First-principles data

crystal; space group; case; functional; remark; result
Zn at the Σ3 (111)[1-10] symmetric tilt grain boundary in fcc Cu; -; one solute atom per 0.66 nm²; RPBE; the same calculation in r2SCAN missed its lab check; segregation energy at the preferred site with respect to the substitutional position in bulk Cu (negative = exothermic) 0.00 eV
InGaZnO4 in the amorphous state; -; Ga atom (bonded to 4 O at 1.82 to 1.91 Å), quenched structure 2, no defects; LAK on r2SCAN geometries; "such values missed their lab check; a learned potential made the glass; the sign means little, as η is near 1"; quadrupole interaction constant C_Q of the ⁷¹Ga nucleus 8.6 MHz
a-SiO2 (1.4 free OH nm⁻²); -; etch step (*O)3Si(OH) + HF(g) + H2O(g) → (*O)3SiF + H2O(g) + H2O(g) (HF replacing OH, with H2O as the proton's relay), initial coordination shell of the reacting Si: 4 O at 1.62, 1.64, 1.64 and 1.66 Å, scissile bond 1.62 Å, supercell area 1.45 nm²; rev-vdW-DF2//r2SCAN+rVV10; "not checked against measurements; a lower adsorbed state, with the proton already passed, may exist; one patch of a glass that a learned potential made; one site of one small amorphous model; the surface is metastable, as it has a lower form"; E(slab with both reactants co-adsorbed) − E(slab) − ΣE(isolated molecules) -1.07 eV
3C-SiC; F-43m; Ag on Si's site, neutral, 3 unpaired electrons; DFT (r2SCAN); -; onsite force constant Φii of the silver atom along any direction 11.5 eV/Å²
diamond cubic Si; -; Ga–vacancy defect pair (Ga_Si–V_Si), charge -1, spin 1, about C3v symmetry, nucleus: Si with 4 Si at 2.35 to 2.37 Å, 2.37 Å from the atom with the most spin, mean of 6 alike; PBEsol on HSE06 geometries; -; integrated spin magnetization in the atom's Voronoi volume 0.044 electrons
Cl-loss channel forming MoF2Cl2⁻ in DEA to gaseous MoF2Cl3; -; -; ωB97M-V//ωB97X-D3(BJ); not checked against measurements; 0 K thermochemical threshold energy -0.54 eV
C adatom on Rh(111) precovered with 4.0 CO per nm²; -; periodic surface cell of 1.01 square nanometres; rev-vdW-DF2; -; d(C_ads–Rh_surf), shortest 1.88 Å
clean (110) facet of Mo; -; reaction ZnEt2 → ZnEt* + Et* (ZnEt2 = diethylzinc), at a gas pressure of 10 Pa, in a 1.12 nm² simulation cell; transition-state theory on rev-vdW-DF2//r2SCAN+rVV10; "this method missed its lab check on sticking probabilities; the saddle may be that of another motion"; "log₁₀ of the net reaction rate per surface site (s⁻¹) at 150 °C, side reactions ignored 4.4; log₁₀ of the net reaction rate per surface site (s⁻¹) at 250 °C, side reactions ignored 4.3; log₁₀ of the net reaction rate per surface site (s⁻¹) at 350 °C, side reactions ignored 4.3; log₁₀ of the net reaction rate per surface site (s⁻¹) at 450 °C, side reactions ignored 3.5"
bare Ru(0001); -; "reaction Ru(C6H6)(chd) → C12H13Ru* + H* (by C-H scission; Ru(C6H6)(chd) = (benzene)(1,3-cyclohexadiene)ruthenium) at a full inhibitor layer of bis(dimethylamino)dimethylsilane (bound by SiMe2(NMe2)2 → SiC6H17N2* + ½ H2; 1.9 per nm²), less one molecule per cell,, 1.57 nm² cell"; r2SCAN+rVV10; "not checked against measurements; a higher saddle may lie on the way"; "ETS relative to the separated reactants -1.85 eV; activation barrier relative to the adsorbed state 0.20 eV; increase in TS energy caused by the inhibitor, relative to the uninhibited surface, each at its best site 1.27 eV"
hydroxylated monoclinic HfO2(-111) surface (2.3 terminal OH/nm², 2.3 bridging OH/nm²); -; "O atom (in CH3O3S; bonded to S) of reacted MeSO3H (split into CH3O3S (on Hf) and H (on O)), coverage 0.76 × 10¹⁴ cm⁻²"; HSE06 ΔSCF on r2SCAN+rVV10 geometries; "not checked against measurements; other products may be lower"; O 1s core-level shift vs. S-bonded O in gaseous MeSO3H -1.59 eV
wurtzite AlN with La on 8.33% of the cation sites, with the dopants filling adjacent basal planes in turn; -; stress-free, Al44La4N48 cell; DFT (PBEsol); the same calculation in r2SCAN+rVV10 missed its lab check; square of the thickness-mode electromechanical coupling factor kt 8.4 %